When unstrained Cu2HgSnSe4 (stannite, I-42m) is measured, the band gap is 0.17 eV (300 K, direct). According to HISS, stannite Cu2HgSnSe4 in I-42m (+0.5% axial strain in the [110] direction) has a calculated smallest direct gap of 0.804 eV, an energy relative to the unstrained cell of 0.160 meV/atom and a uniaxial stress, positive in tension of 0.395 GPa.